| formula | space group | system | functional | remark | isotropic hyperfine coupling constant of ¹⁷⁷Hf [MHz] | dipolar ¹⁷⁷Hf hyperfine coupling constant T (A∥ = a$_{iso}$ + 2T) [MHz] |
|---|---|---|---|---|---|---|
| ferroelectric orthorhombic HfO$_2$ | - | complex formed by a substitutional La impurity at the Hf site and a missing O atom (La$_{Hf}$–v$_{O}$), charge 0, spin 1/2, on the O site with 3 Hf at a mean 2.10 Å, about C1 symmetry, nucleus: Hf with 6 O at 2.03 to 2.21 Å, 3.57 Å from the atom with the most spin | HSE06 | hardly checked against measurements for such a metal; the electron may be partly the host's own; the orbital term is left out, and may be large; the isotropic part lacks core polarization | 72.0 | 9.54 |
| ordered Hf$_{0.5}$Zr$_{0.5}$O$_2$ | Pc | complex formed by a substitutional C impurity at the O site and a missing O atom (C$_{O}$–v$_{O}$), polar orthorhombic phase, Hf and Zr in alternate (001) planes, charge -1, spin 1/2, on the O site with 1 Hf and 2 Zr at a mean 2.11 Å and the O site with 2 Hf and 2 Zr at a mean 2.19 Å, about C1 symmetry, nucleus: Hf with 6 O at 2.09 to 2.29 Å and 1 C at 2.15 Å, 6.35 Å from the atom with the most spin | HSE06 | this charge is never the stable one; the isotropic part lacks core polarization | 40.7 | 1.44 |